Relaxed structures from a DFT study of interstitial Ru in Bi3SbTe6 (R-3m)

They can include metastable forms and reference structures, such as a clean host or a free molecule. Learned potentials proposed many of the starting structures, and made any amorphous part.

A periodic cell (Bi18RuSb6Te36, charge -1, atomic moments summing to 0.8 μB), relaxed in r2SCAN+rVV10:
61
Lattice="-4.3691 -2.5225 -10.4233 8.7383 5.045 -10.4233 0 -15.1351 0" pbc="T T T"
Sb 4.348 -7.576 -18.878
Bi 4.393 -0.022 -18.838
Te 2.154 1.229 -17.157
Te 4.334 -10.03 -17.147
Te 2.216 -6.352 -17.149
Te 4.385 -2.519 -17.062
Te -0.142 -12.615 -14.344
Te 4.352 -12.599 -14.298
Te -0.004 -5.054 -14.291
Te 2.256 -8.783 -14.217
Te 6.521 -8.769 -14.211
Te 4.395 -5.089 -14.218
Te 2.103 -1.206 -14.208
Te 6.585 -1.205 -14.199
Bi 2.143 -11.346 -12.564
Bi -0.02 -7.597 -12.563
Bi -2.185 -11.346 -12.5
Bi 6.529 -11.313 -12.507
Sb 4.392 -7.544 -12.466
Bi -2.166 -3.813 -12.522
Bi 2.2 -3.813 -12.507
Bi 6.599 -3.742 -12.51
Sb 0.016 -0.03 -12.456
Bi 4.346 0.044 -12.523
Te 2.168 -13.831 -10.466
Te -0.018 -10.092 -10.483
Te 4.361 -10.098 -10.522
Te -2.163 -6.331 -10.466
Te 2.166 -6.297 -10.521
Te 6.552 -6.3 -10.472
Te 0.003 -2.509 -10.464
Te 4.38 -2.529 -10.469
Te 6.56 1.269 -10.465
Te -2.172 -13.871 -10.421
Bi 6.497 -8.862 -8.465
Bi 4.307 -5.059 -8.466
Sb -0.004 -4.981 -8.488
Sb 4.418 2.499 -8.487
Bi -2.2 -16.351 -8.408
Bi 0.005 -12.583 -8.39
Bi -2.162 -8.829 -8.394
Bi 2.156 -8.834 -8.361
Bi 6.576 -1.281 -8.409
Bi 2.173 -1.216 -8.422
Te -2.253 -11.385 -6.71
Te -2.097 -3.812 -6.731
Te 2.131 -3.775 -6.738
Te 4.379 0.102 -6.728
Te 0.007 -15.115 -6.64
Te 2.252 -11.297 -6.602
Te 4.319 -7.588 -6.602
Te 0.072 -7.528 -6.601
Ru 2.146 -8.847 -5.332
Te 0.058 -10.047 -3.947
Te 2.103 -6.417 -3.918
Te 0.004 -2.603 -3.786
Te 2.242 1.267 -3.778
Bi 0.056 -12.586 -2.079
Sb -0.023 -5.002 -2.031
Te -0.008 -15.112 -0.045
Te 0 -7.545 0

A periodic cell (Bi18RuSb6Te36, charge -2), relaxed in r2SCAN+rVV10:
61
Lattice="-4.3691 -2.5225 -10.4233 8.7383 5.045 -10.4233 0 -15.1351 0" pbc="T T T"
Sb 4.333 -7.562 -18.83
Bi 4.317 -0.015 -18.78
Te 2.109 -13.885 -17.111
Te 4.306 -10.009 -17.091
Te 2.325 -6.308 -17.066
Te 4.355 -2.541 -17.025
Te 6.55 -1.273 -14.256
Te -0.009 -12.681 -14.206
Te 4.344 -12.617 -14.223
Te 2.236 -8.773 -14.165
Te 6.498 -8.821 -14.201
Te 0.002 -5.058 -14.209
Te 4.406 -5.12 -14.201
Te 2.149 -1.214 -14.203
Bi -2.206 -11.38 -12.46
Bi -0.001 -7.572 -12.461
Sb 4.399 -7.546 -12.464
Bi -2.175 -3.804 -12.463
Bi 6.536 -3.786 -12.49
Sb 0.041 -0.002 -12.474
Bi 4.364 -0.032 -12.489
Bi 6.528 3.763 -12.457
Bi 2.185 -11.392 -12.445
Bi 2.158 -3.811 -12.405
Te -2.306 -6.388 -10.52
Te 2.208 -6.391 -10.479
Te 6.577 -6.307 -10.463
Te -0.049 -2.479 -10.479
Te 2.203 1.261 -10.461
Te -2.168 -13.925 -10.433
Te -4.363 -10.105 -10.427
Te -0.012 -10.128 -10.403
Te 4.338 -10.072 -10.428
Te 8.711 -10.098 -10.404
Te 4.351 -2.548 -10.401
Te 6.556 1.255 -10.424
Ru 1.718 -4.072 -9.147
Bi -0.017 -12.704 -8.389
Bi -2.218 -8.882 -8.354
Bi 6.475 -8.82 -8.392
Sb -0.304 -5.229 -8.355
Bi 6.541 -1.281 -8.355
Sb 4.363 2.465 -8.406
Bi -2.246 -16.42 -8.319
Bi 2.138 -8.883 -8.318
Bi 4.236 -5.102 -8.27
Bi 2.084 -1.37 -8.277
Te 2.234 -11.462 -6.667
Te -2.218 -11.428 -6.684
Te -0.012 -7.648 -6.556
Te -2.247 -3.762 -6.553
Te 4.448 0.099 -6.64
Te -0.092 -15.169 -6.532
Te 4.306 -7.653 -6.528
Te 2.243 -3.763 -6.488
Te -0.003 -10.121 -3.806
Te 2.107 -6.319 -3.774
Te -0.036 -2.601 -3.769
Te 2.273 1.253 -3.749
Sb 0.011 -5.053 -2.053
Bi -0.022 -12.606 -2.03

A periodic cell (Bi18RuSb6Te36, charge -2), relaxed in r2SCAN+rVV10 with forces of up to 0.15 eV/Å left:
61
Lattice="-4.3691 -2.5225 -10.4233 8.7383 5.045 -10.4233 0 -15.1351 0" pbc="T T T"
Bi 4.399 0.006 -18.852
Sb 4.639 -7.77 -18.531
Te 2.129 1.213 -17.179
Te 2.296 -6.377 -17.082
Te 4.433 -2.535 -17.112
Te 4.209 -10.204 -16.885
Te 0.044 -12.683 -14.268
Te 0.03 -5.035 -14.294
Te 2.185 -1.245 -14.254
Te 4.415 2.46 -14.265
Te 2.22 -8.789 -14.227
Te 6.475 -8.833 -14.224
Te 4.355 -5.1 -14.182
Te 6.637 -1.243 -14.202
Bi 2.231 -11.356 -12.582
Bi -2.146 -3.796 -12.562
Sb 0.033 -15.11 -12.502
Bi -2.138 -11.345 -12.549
Bi 0.036 -7.588 -12.491
Bi 6.585 -3.789 -12.532
Bi 2.139 -3.742 -12.484
Bi 4.362 0.007 -12.465
Bi 6.644 3.734 -12.469
Sb 4.4 -7.491 -12.397
Te -2.147 -13.891 -10.623
Te 2.19 -13.86 -10.494
Te 0.042 -10.107 -10.508
Te 4.374 -10.118 -10.465
Te -2.168 -6.301 -10.458
Te 2.211 -6.297 -10.462
Te 6.575 -6.338 -10.532
Te 0 -2.482 -10.494
Te 6.588 1.229 -10.457
Te 4.387 -2.547 -10.442
Bi 6.506 -8.893 -8.519
Bi -2.154 -8.819 -8.529
Bi 2.187 -1.255 -8.502
Sb 4.321 2.477 -8.457
Bi 2.168 -8.873 -8.443
Bi 4.443 -5.078 -8.406
Sb 0 -4.992 -8.434
Bi 6.623 -1.331 -8.395
Bi -0.217 -12.75 -8.252
Bi -2.196 -16.14 -8.237
Te 0.01 -7.47 -6.761
Te 2.23 -11.417 -6.726
Te 4.377 -7.613 -6.695
Te -2.101 -3.769 -6.719
Te 2.175 -3.791 -6.747
Te 4.406 0.019 -6.748
Ru -2.249 -13.835 -6.458
Te -2.14 -11.184 -6.434
Te 0.109 -0.041 -6.417
Te 0.044 -10.063 -3.902
Te 2.149 -6.248 -3.82
Te 0.029 -2.612 -3.791
Te 2.284 1.283 -3.847
Bi 0.04 -12.607 -2.152
Sb 0.031 -5.13 -2.008
Te 0.056 -7.579 -0.096
Te 0.035 0.01 -0.086

A periodic cell (Bi18RuSb6Te36, charge -1, atomic moments summing to 0.8 μB), relaxed in r2SCAN+rVV10:
61
Lattice="-4.3691 -2.5225 -10.4233 8.7383 5.045 -10.4233 0 -15.1351 0" pbc="T T T"
Sb 4.335 -7.578 -18.816
Bi 4.296 -0.03 -18.799
Te 2.115 -13.885 -17.099
Te 4.326 -10.024 -17.088
Te 2.329 -6.316 -17.027
Te 4.355 -2.544 -17.026
Te -0.021 -12.673 -14.205
Te 2.235 -8.784 -14.167
Te 6.501 -8.835 -14.204
Te -0.01 -5.062 -14.241
Te 4.403 -5.12 -14.222
Te 6.588 -1.257 -14.19
Te 2.14 -1.211 -14.222
Te 4.354 2.491 -14.223
Bi -2.213 -11.366 -12.462
Bi 2.174 -11.395 -12.452
Bi 0.002 -7.572 -12.474
Sb 4.4 -7.56 -12.472
Bi -2.176 -3.797 -12.474
Bi 2.15 -3.815 -12.466
Bi 6.523 -3.812 -12.468
Sb 0.031 0.008 -12.472
Bi 4.341 -0.034 -12.468
Bi 6.537 3.747 -12.465
Te -2.24 -6.351 -10.459
Te 2.216 -6.382 -10.493
Te 6.57 -6.314 -10.452
Te -0.041 -2.476 -10.49
Te 2.197 1.26 -10.453
Te -2.175 -13.922 -10.428
Te -0.012 -10.127 -10.417
Te 4.342 -10.077 -10.429
Te 8.71 -10.101 -10.419
Te 4.278 -2.589 -10.383
Te 8.722 -2.532 -10.417
Te 6.548 1.235 -10.418
Ru 1.774 -4.033 -9.185
Bi -2.237 -16.411 -8.353
Bi -0.023 -12.693 -8.385
Bi -2.236 -8.896 -8.377
Bi 2.157 -8.884 -8.355
Bi 6.482 -8.827 -8.387
Sb -0.269 -5.215 -8.35
Sb 4.354 2.476 -8.394
Bi 6.524 -1.29 -8.305
Bi 4.273 -5.103 -8.247
Bi 2.097 -1.334 -8.249
Te -2.219 -11.424 -6.674
Te 2.233 -11.439 -6.667
Te -0.02 -7.595 -6.604
Te -2.206 -3.806 -6.605
Te 4.439 0.11 -6.603
Te -0.101 -15.16 -6.536
Te 4.309 -7.664 -6.536
Te 2.228 -3.769 -6.495
Te -0.021 -10.103 -3.801
Te 2.099 -6.315 -3.766
Te -0.035 -2.611 -3.765
Te 2.26 1.265 -3.745
Bi -0.032 -12.616 -2.029
Sb 0.002 -5.057 -2.033

A periodic cell (Bi18RuSb6Te36, charge +1, atomic moments summing to 0.8 μB), relaxed in r2SCAN+rVV10:
61
Lattice="-4.3691 -2.5225 -10.4233 8.7383 5.045 -10.4233 0 -15.1351 0" pbc="T T T"
Sb 4.381 -7.604 -18.865
Bi 4.345 0.021 -18.772
Te 2.093 -13.831 -17.101
Te 4.383 -10.007 -17.128
Te 2.135 -6.368 -17.016
Te 4.314 -2.511 -17.02
Te 2.106 -8.721 -14.275
Te -0.026 -5.106 -14.318
Te -0.024 -12.688 -14.162
Te 4.326 -12.548 -14.241
Te 6.473 -8.759 -14.195
Te 4.376 -5.062 -14.198
Te 2.106 -1.214 -14.189
Te 6.63 -1.16 -14.185
Bi -2.162 -11.32 -12.484
Bi 2.149 -11.331 -12.48
Bi 6.494 -11.283 -12.468
Sb 4.389 -7.473 -12.462
Bi -2.207 -3.768 -12.46
Bi 2.2 -3.781 -12.473
Bi 6.597 -3.728 -12.49
Sb 0.012 -0.026 -12.471
Bi 4.359 0.049 -12.48
Bi 0.019 -7.512 -12.421
Te 6.531 -6.291 -10.513
Te 4.35 -2.496 -10.488
Te -2.231 -13.806 -10.413
Te 2.172 -13.843 -10.433
Te -0.007 -10.062 -10.366
Te 8.728 -10.06 -10.43
Te 4.332 -10.029 -10.429
Te 2.169 -6.279 -10.425
Te 0.008 -2.529 -10.424
Te 8.728 -2.491 -10.43
Te 6.575 1.252 -10.446
Te -2.191 -6.258 -10.344
Bi -0.014 -12.605 -8.365
Sb 4.334 -12.535 -8.406
Bi -2.245 -8.818 -8.364
Bi 2.139 -8.777 -8.368
Bi 6.556 -8.789 -8.412
Sb -0.044 -5.072 -8.402
Bi 4.316 -5.047 -8.366
Bi -2.158 -1.272 -8.38
Bi 2.198 -1.214 -8.389
Bi 6.502 -1.239 -8.368
Te -2.286 -11.39 -6.675
Te 2.243 -11.348 -6.668
Te -2.131 -3.793 -6.654
Te 4.367 0.126 -6.693
Te -0.03 -7.486 -6.649
Te 2.198 -3.813 -6.573
Te 0.017 -0.004 -6.615
Te 4.366 -7.497 -6.524
Ru 4.339 -5.025 -5.26
Te 0.029 -10.043 -3.835
Te 2.226 -6.181 -3.842
Te 2.245 1.275 -3.762
Te -0.049 -2.543 -3.731
Bi -0.008 -12.57 -2.073
Sb -0.034 -4.948 -2.013

A periodic cell (Bi18RuSb6Te36, charge -2), relaxed in r2SCAN+rVV10 with forces of up to 0.15 eV/Å left:
61
Lattice="-4.3691 -2.5225 -10.4233 8.7383 5.045 -10.4233 0 -15.1351 0" pbc="T T T"
Bi 4.325 0.044 -18.773
Sb 4.061 -7.751 -18.511
Te 2.106 -13.853 -17.063
Te 4.328 -2.497 -17.047
Te 4.509 -10.174 -16.793
Ru 2.209 -8.85 -16.823
Te 2.185 -6.167 -16.826
Te 2.202 -8.823 -14.161
Te 6.513 -8.791 -14.197
Te 4.376 -5.088 -14.199
Te -0.048 -5.02 -14.186
Te 2.141 -1.242 -14.166
Te 6.616 -1.195 -14.169
Te 4.363 2.482 -14.187
Te 0.008 -12.708 -14.136
Bi -2.173 -11.338 -12.486
Sb 4.404 -7.541 -12.45
Bi 2.178 -3.781 -12.49
Bi 6.589 -3.772 -12.483
Bi 6.552 3.781 -12.488
Sb -0.022 -15.1 -12.366
Bi 2.253 -11.372 -12.383
Bi 0.005 -7.491 -12.383
Bi -2.25 -3.754 -12.414
Bi 4.355 -0.062 -12.411
Te 6.545 -6.309 -10.555
Te -2.172 -13.868 -10.454
Te -0.008 -10.088 -10.384
Te 4.375 -10.062 -10.438
Te 8.711 -10.051 -10.432
Te -2.202 -6.296 -10.399
Te 2.212 -6.308 -10.437
Te 4.386 -2.564 -10.428
Te -0.002 -2.535 -10.391
Te 2.18 1.25 -10.395
Te 6.535 1.277 -10.389
Bi -2.178 -1.269 -8.461
Bi 6.542 -1.24 -8.457
Sb 4.366 -12.573 -8.375
Bi 2.156 -8.842 -8.422
Sb 0.029 -5.06 -8.378
Bi 2.2 -1.307 -8.361
Bi -0.08 -12.648 -8.349
Bi -2.261 -8.874 -8.348
Bi 6.508 -8.569 -8.151
Bi 4.57 -5.225 -8.159
Te 2.217 -11.375 -6.679
Te -0.012 -7.523 -6.682
Te -2.114 -3.788 -6.691
Te 2.16 -3.847 -6.656
Te 4.393 0.068 -6.685
Te -2.279 -11.4 -6.619
Te 0.002 -0.043 -6.631
Te 4.211 -7.654 -6.327
Te 0.031 -10.063 -3.832
Te 2.094 -6.242 -3.711
Te -0.01 -2.569 -3.743
Te 2.27 1.292 -3.747
Bi 0.026 -12.581 -2.063
Sb 0.006 -5.076 -1.941
Te 0.004 -7.552 -0.03

A periodic cell (Bi18RuSb6Te36, charge +2), relaxed in r2SCAN+rVV10:
61
Lattice="-4.3691 -2.5225 -10.4233 8.7383 5.045 -10.4233 0 -15.1351 0" pbc="T T T"
Sb 4.339 -7.54 -18.787
Bi 4.415 -0.045 -18.819
Te 4.332 -10.018 -17.077
Te 2.22 -6.279 -17.116
Te 4.393 -2.524 -17.068
Te 2.125 -13.906 -17.035
Te 4.434 2.561 -14.272
Te 0.026 -12.865 -14.186
Te 2.261 -8.806 -14.188
Te 6.52 -8.753 -14.209
Te -0.014 -5.101 -14.23
Te 4.326 -5.061 -14.199
Te 6.608 -1.208 -14.187
Te 1.977 -1.115 -14.185
Bi -2.231 -11.387 -12.518
Bi 2.313 -11.339 -12.462
Bi 0.014 -7.639 -12.478
Bi -2.156 -3.829 -12.491
Bi 2.13 -3.806 -12.517
Bi 6.498 -3.736 -12.476
Bi 4.442 0.107 -12.461
Bi 6.622 3.824 -12.511
Sb 4.368 -7.555 -12.45
Sb 0.05 0.028 -12.216
Te 4.376 -10.072 -10.527
Te 6.575 1.259 -10.528
Te 0.019 -10.14 -10.435
Te -2.191 -6.291 -10.439
Te 2.186 -6.305 -10.443
Te 6.565 -6.318 -10.437
Te 4.337 -2.48 -10.433
Te 2.191 1.266 -10.402
Te -2.205 -13.857 -10.337
Te 0.007 -2.547 -10.335
Bi -0.064 -12.704 -8.38
Bi -2.163 -8.867 -8.408
Bi 2.242 -8.794 -8.426
Bi 6.537 -8.765 -8.394
Sb 0.006 -5.086 -8.37
Bi 4.346 -5.007 -8.407
Bi -2.214 -1.279 -8.35
Bi 2.077 -1.271 -8.381
Bi 6.614 -1.229 -8.428
Sb 4.328 -12.635 -8.191
Te -2.257 -11.38 -6.664
Te 0.041 -7.549 -6.695
Te -2.141 -3.853 -6.658
Te 2.118 -3.834 -6.667
Te 2.221 -11.38 -6.572
Te 4.379 -7.546 -6.644
Te -0.039 -0.026 -6.569
Te 4.363 0.049 -6.574
Ru 4.349 2.511 -5.335
Te -0.058 -10.071 -3.806
Te 2.152 -6.337 -3.781
Te 0.049 -2.588 -3.788
Te 2.36 1.358 -3.759
Bi -0.025 -12.566 -2.069
Sb 0.008 -5.051 -2.031
Te 0.001 -7.567 -0.021
Te 0.014 0.009 -0.019

A periodic cell (Bi18RuSb6Te36, charge +1, atomic moments summing to 0.8 μB), relaxed in r2SCAN+rVV10:
61
Lattice="-4.3691 -2.5225 -10.4233 8.7383 5.045 -10.4233 0 -15.1351 0" pbc="T T T"
Sb 4.369 -7.574 -18.813
Bi 4.377 -0.058 -18.818
Te 4.34 -10.028 -17.085
Te 2.238 -6.301 -17.101
Te 4.395 -2.535 -17.05
Te 2.076 -13.932 -17.045
Te 4.399 -12.593 -14.253
Te 0.005 -12.74 -14.242
Te 2.246 -8.809 -14.186
Te 6.515 -8.769 -14.186
Te 0 -5.079 -14.223
Te 4.34 -5.085 -14.174
Te 2.073 -1.196 -14.238
Te 6.6 -1.217 -14.187
Sb 0.042 -15.108 -12.459
Bi -2.225 -11.359 -12.456
Bi 2.249 -11.361 -12.469
Bi 0.02 -7.609 -12.475
Sb 4.374 -7.57 -12.455
Bi -2.137 -3.82 -12.459
Bi 2.157 -3.816 -12.455
Bi 6.528 -3.746 -12.476
Bi 4.391 0.063 -12.47
Bi 6.587 3.805 -12.484
Te 4.366 -10.085 -10.476
Te 6.555 1.258 -10.477
Te -2.187 -13.869 -10.373
Te 0.018 -10.122 -10.425
Te -2.194 -6.286 -10.425
Te 2.186 -6.304 -10.426
Te 6.567 -6.326 -10.427
Te 0.005 -2.527 -10.374
Te 4.352 -2.489 -10.425
Te 2.185 1.262 -10.424
Bi -0.022 -12.674 -8.38
Bi -2.16 -8.865 -8.374
Bi 2.215 -8.794 -8.399
Bi 6.507 -8.79 -8.395
Sb -0.004 -5.043 -8.392
Bi 4.353 -5.005 -8.377
Bi -2.215 -1.279 -8.363
Bi 2.121 -1.251 -8.38
Bi 6.599 -1.253 -8.399
Sb 4.326 2.497 -8.352
Te -2.231 -11.393 -6.662
Te 0.032 -7.525 -6.679
Te -2.145 -3.842 -6.664
Te 2.128 -3.805 -6.666
Te 2.277 -11.403 -6.604
Te 4.371 -7.535 -6.627
Te -0.025 -0.016 -6.594
Te 4.371 0.106 -6.601
Ru 4.368 2.522 -5.232
Te -0.027 -10.075 -3.799
Te 0.03 -2.584 -3.766
Te 2.309 1.331 -3.803
Te 2.133 -6.31 -3.75
Bi -0.007 -12.555 -2.035
Sb -0.001 -5.037 -2.033
Te 0.002 -7.568 -0.003
Te 0.001 0.001 -0.002

A periodic cell (Bi36RuSb12Te72, charge +2), relaxed in r2SCAN+rVV10:
121
Lattice="-4.3691 -12.6126 10.4233 -13.1074 2.5225 10.4233 -13.1074 -2.5225 -10.4233" pbc="T T T"
Te -13.089 -2.529 -10.393
Te -15.335 -3.835 -6.661
Te -17.473 -2.595 -3.761
Te -13.135 -2.5 -3.821
Te -15.309 -6.272 -3.736
Te -8.723 -2.743 -3.741
Bi -15.271 -8.822 -2.051
Bi -19.684 -1.279 -2.068
Sb -17.499 -5.047 -2.031
Bi -13.11 -4.963 -2.039
Bi -15.324 -1.255 -2.04
Bi -10.988 -1.275 -2.033
Bi -6.472 -1.268 -2.016
Sb -8.739 -5.039 -1.831
Te -19.671 -11.36 0.019
Te -15.289 -11.365 0.046
Te -21.849 -7.553 0.024
Te -13.08 -7.555 0.001
Te -19.642 -3.793 -0.034
Te -15.288 -3.785 0.005
Te -17.503 -0.015 0.016
Te -13.094 -0.009 -0.042
Te -8.74 -0.023 -0.007
Te -4.392 -0.026 -0.022
Te -17.485 -7.565 0.051
Te -8.743 -7.591 0.061
Te -10.946 -3.775 0.057
Te -6.54 -3.783 0.057
Bi -15.244 -13.81 2.027
Sb -17.475 -10.082 2.041
Bi -24.115 -6.304 2.026
Bi -19.594 -6.3 2.037
Bi -17.475 -2.611 2.042
Sb -21.844 -2.526 1.956
Bi -19.648 -13.864 2.067
Bi -21.853 -10.092 2.05
Bi -13.1 -10.061 2.051
Bi -15.263 -6.313 2.055
Bi -10.905 -6.291 2.089
Bi -6.556 -6.301 2.09
Bi -26.221 -2.599 2.051
Sb -13.092 -2.519 2.06
Bi -8.731 -2.52 2.085
Sb -4.368 -2.522 2.073
Te -15.276 -1.299 3.748
Te -21.853 -12.619 3.819
Te -17.478 -12.574 3.757
Te -13.121 -12.586 3.838
Te -24.107 -8.853 3.753
Te -19.618 -8.853 3.755
Te -15.349 -8.866 3.768
Te -10.87 -8.869 3.781
Te -6.607 -8.879 3.777
Te -26.255 -5.075 3.826
Te -17.457 -5.071 3.832
Te -13.115 -4.975 3.783
Te -4.378 -4.992 3.788
Te -21.861 -4.884 3.769
Te -23.901 -1.345 3.778
Te -19.789 -1.342 3.802
Te -10.993 -1.287 3.77
Te -6.504 -1.291 3.781
Te -8.74 -5.043 3.852
Ru -21.845 -2.522 5.17
Te -21.835 -7.602 6.597
Te -13.107 -7.567 6.625
Te -4.358 -7.555 6.64
Te -17.429 0.029 6.616
Te -8.741 -0.003 6.592
Te -24.087 -11.316 6.659
Te -19.607 -11.319 6.664
Te -15.336 -11.332 6.679
Te -10.853 -11.33 6.683
Te -6.588 -11.31 6.679
Te -26.188 -7.602 6.684
Te -17.482 -7.609 6.683
Te -8.726 -7.62 6.684
Te -10.973 -3.755 6.67
Te -6.486 -3.762 6.675
Te -23.843 -3.673 6.666
Te -19.843 -3.673 6.679
Te -15.25 -3.736 6.677
Te -13.097 -0.054 6.658
Sb -26.224 -10.112 8.387
Bi -21.854 -10.127 8.385
Sb -17.48 -10.105 8.393
Bi -13.103 -10.094 8.393
Sb -8.74 -10.089 8.403
Bi -4.379 -10.082 8.396
Bi -19.715 -6.368 8.405
Bi -23.956 -6.347 8.381
Bi -15.311 -6.315 8.373
Bi -10.933 -6.321 8.392
Bi -6.557 -6.32 8.402
Bi -17.471 -2.453 8.38
Sb -13.104 -2.52 8.382
Bi -8.746 -2.526 8.362
Bi -15.264 1.275 8.391
Bi -10.922 1.254 8.358
Te -26.212 -12.589 10.387
Te -24.027 -8.826 10.428
Te -19.662 -8.814 10.387
Te -15.288 -8.824 10.422
Te -10.923 -8.831 10.43
Te -17.5 -5.035 10.412
Te -15.294 -1.263 10.43
Te -10.931 -1.261 10.392
Te -13.09 -5.024 10.459
Bi -19.674 -11.358 12.484
Bi -24.106 -11.313 12.472
Bi -15.29 -11.34 12.463
Bi -10.916 -11.342 12.472
Sb -21.835 -7.552 12.486
Bi -17.467 -7.573 12.468
Sb -13.107 -7.573 12.456
Bi -15.318 -3.799 12.476
Te -21.865 -10.057 14.172
Te -17.485 -10.098 14.223
Te -13.122 -10.039 14.179
Te -15.255 -6.35 14.185
Te -15.24 -8.78 17.092

A periodic cell (Bi36RuSb12Te72, charge -2), relaxed in r2SCAN+rVV10:
121
Lattice="-4.3691 -12.6126 10.4233 -13.1074 2.5225 10.4233 -13.1074 -2.5225 -10.4233" pbc="T T T"
Te -15.348 -3.831 -6.653
Te -13.143 -2.54 -3.852
Te -15.383 -6.291 -3.794
Te -17.481 -2.591 -3.775
Te -8.73 -2.589 -3.765
Bi -15.339 -8.837 -2.065
Sb -17.462 -5.037 -2.059
Bi -13.126 -5.035 -2.067
Bi -15.288 -1.283 -2.051
Sb -8.729 -5.032 -2.032
Bi -19.664 -1.285 -2.032
Bi -10.996 -1.3 -2.003
Bi -6.6 -1.288 -2.009
Te -15.413 -3.86 -0.131
Te -10.941 -3.864 -0.071
Te -15.317 -11.365 -0.009
Te -17.498 -7.579 -0.013
Te -13.149 -7.586 -0.021
Te -8.772 -7.569 -0.006
Te -24.029 -3.779 0.019
Te -19.665 -3.788 0
Te -6.567 -3.803 -0.009
Te -8.834 -0.057 0.041
Te -21.858 -0.005 0
Te -17.478 -0.005 0.009
Te -4.399 -0.025 0.044
Te -0.012 -0.013 0.016
Ru -11.328 -1.502 1.285
Bi -19.682 -13.878 2.041
Bi -15.291 -13.872 2.044
Bi -21.861 -10.102 2.043
Sb -17.49 -10.091 1.998
Bi -13.11 -10.11 2.028
Bi -24.059 -6.298 2.049
Bi -19.658 -6.302 2.033
Sb -13.373 -2.674 2.039
Bi -26.219 -2.551 2.049
Sb -21.854 -2.532 1.997
Bi -15.309 -6.327 2.075
Bi -10.963 -6.323 2.07
Bi -6.62 -6.286 2.058
Bi -17.497 -2.514 2.09
Sb -4.407 -2.493 2.088
Bi -8.859 -2.552 2.181
Te -17.499 -12.558 3.748
Te -19.621 -8.867 3.744
Te -15.375 -8.88 3.742
Te -10.891 -8.908 3.736
Te -6.646 -8.874 3.738
Te -21.856 -4.989 3.744
Te -19.735 -1.298 3.75
Te -21.863 -12.621 3.826
Te -13.126 -12.621 3.815
Te -24.087 -8.847 3.767
Te -26.242 -5.063 3.83
Te -17.493 -5.053 3.822
Te -4.43 -5.012 3.771
Te -23.985 -1.307 3.751
Te -6.44 -1.274 3.843
Te -13.121 -5.107 3.854
Te -8.836 -5.142 3.873
Te -15.328 -1.237 3.869
Te -10.856 -1.231 3.972
Te -21.84 -7.567 6.619
Te -13.13 -7.607 6.64
Te -4.401 -7.587 6.601
Te -6.599 -3.815 6.609
Te -17.512 0.011 6.642
Te -8.714 0.016 6.625
Te -24.069 -11.308 6.687
Te -19.601 -11.313 6.673
Te -15.347 -11.306 6.662
Te -10.886 -11.328 6.708
Te -6.646 -11.327 6.699
Te -8.779 -7.678 6.701
Te -26.224 -7.638 6.671
Te -17.477 -7.612 6.687
Te -23.968 -3.752 6.654
Te -19.7 -3.756 6.677
Te -11 -3.776 6.689
Te -15.234 -3.75 6.699
Te -13.129 -0.054 6.688
Sb -26.233 -10.105 8.404
Bi -21.845 -10.091 8.389
Sb -17.457 -10.092 8.4
Bi -13.149 -10.118 8.417
Sb -8.781 -10.116 8.44
Bi -4.404 -10.097 8.381
Bi -15.305 -6.356 8.432
Bi -24.036 -6.303 8.37
Bi -19.688 -6.319 8.402
Bi -10.98 -6.345 8.401
Bi -6.584 -6.307 8.352
Sb -13.169 -2.557 8.411
Bi -17.524 -2.511 8.428
Bi -8.749 -2.543 8.353
Bi -15.347 1.232 8.406
Bi -10.935 1.229 8.387
Te -17.54 -12.58 10.367
Te -24.052 -8.835 10.418
Te -19.66 -8.836 10.442
Te -15.305 -8.827 10.428
Te -6.572 -8.843 10.438
Te -17.499 -5.054 10.45
Te -13.125 -5.031 10.435
Te -8.757 -5.049 10.43
Te -15.299 -1.277 10.438
Te -10.947 -8.849 10.463
Sb -21.846 -7.565 12.417
Bi -19.68 -11.366 12.513
Bi -24.047 -11.336 12.457
Bi -17.488 -7.621 12.488
Sb -13.101 -7.609 12.506
Bi -15.311 -3.789 12.48
Bi -15.362 -11.449 12.621
Bi -10.935 -11.361 12.555
Te -21.891 -10.012 14.166
Te -15.266 -6.359 14.196
Te -17.579 -10.106 14.311
Te -13.036 -9.967 14.273
Te -15.248 -8.806 17.098
